Calculated properties

Calculations on rock salt PbTe with r2SCAN+rVV10 yield an isochoric specific heat at 298 K of 0.147 J/(g K).
Calculations on cubic Sr4As2Te (Fd-3m) with r2SCAN+rVV10 yield a rms displacement along one axis at 298 K (Sr) of 0.140 Å, a rms displacement along one axis at 298 K (As) of 0.138 Å and a rms displacement along one axis at 298 K (Te) of 0.151 Å.
Calculations on orthorhombic CaAgVO4 (Pnma) with r2SCAN meta-GGA yield a mean on site force constant (Ag) of 58 N/m, a mean on site force constant (Ca) of 120 N/m, a mean on site force constant (V) of 755 N/m and a mean on site force constant (O) of 219 N/m.
With HSE06 hybrid DFT, we obtain for rhombohedral Mg2FeNbO6 (R3) an electronic permittivity of 4.44, a refractive index of 2.11, a birefringence of 0.056, a reflectance below the gap of 0.127 and an electronic polarisability of 13.5 Å³ per formula unit.
Calculations on NiAs-type ScTe (P63/mmc) with PBEsol + spin-orbit coupling yield a resistivity at 300 K (a) of 55 μΩ cm and a resistivity at 300 K (c) of 35 μΩ cm.
With HSE06 + spin-orbit coupling, we obtain for triclinic C12H2AgBr2N4 (P-1) a undoped conductivity over relaxation time (best conducting, 300 K) of 0.00014 ×10¹⁸ per Ω m s, a undoped conductivity over relaxation time (best conducting, 600 K) of 0.056 ×10¹⁸ per Ω m s, a undoped conductivity over relaxation time (best conducting, 900 K) of 0.40 ×10¹⁸ per Ω m s, a undoped conductivity over relaxation time (second, 300 K) of 6.9e-05 ×10¹⁸ per Ω m s, a undoped conductivity over relaxation time (second, 600 K) of 0.029 ×10¹⁸ per Ω m s and a undoped conductivity over relaxation time (second, 900 K) of 0.21 ×10¹⁸ per Ω m s.
With r2SCAN meta-GGA, we obtain for Bi12TiO20 (I23) a strongest infrared line of 305 cm-1, a strongest infrared line's intensity of 6936 km/mol, a total infrared intensity of 35135 km/mol and a highest polar longitudinal frequency of 688 cm-1.
With r2SCAN+rVV10, we obtain for rhombohedral SrSnTe2 (R-3m) a vibrational free energy (50 K) of 14 meV/atom, a vibrational free energy (100 K) of 5 meV/atom, a vibrational free energy (200 K) of -28 meV/atom, a vibrational free energy (298 K) of -73 meV/atom, a vibrational free energy (600 K) of -256 meV/atom and a vibrational free energy (1000 K) of -559 meV/atom.